Calculated properties

NiZnAl (P42/mmc) (on the lattice of NiZnGa) was studied in GGA-PBEsol, where its calculated band gap equals 0.0 eV.
Within r²SCAN, ZnRhF6 (R-3) (+2.4% biaxial strain in the (0001) plane, other dimensions held) is found to have a net magnetic moment μ of 0.1 μB per atom.
Within PET-OMAD-S (machine-learned potential), In2Al3PAs4 (I-4m2) (at 2 GPa) is found to have a V/N of 24 Å³/atom.
Within BLYP, ordered Sn0.375Si0.625 (R3m) is found to have a ΔHf of 0.2 eV/atom.
Within HSE, InBAl3N5 (R3m) is found to have a calculated direct band gap of 2.278 eV.
Within GGA-PBEsol, LaNi2Si (R-3m) is found to have a ΔHf of -0.7 eV/atom.
InGa4P2As3 (R3m) was studied in HSE, where its calculated direct band gap equals 1.412 eV and its hole conductivity effective mass (directional harmonic mean) equals 0.167 m₀.
Within r²SCAN, BaSiP2O8 (C2/m) (-3% uniaxial strain along [010]) is found to have a lowest zone-center optical phonon frequency (negative if imaginary) of 48.78 cm^-1, an average high-frequency dielectric constant of 2.712 and a polarization-averaged long-wavelength refractive index of 1.647.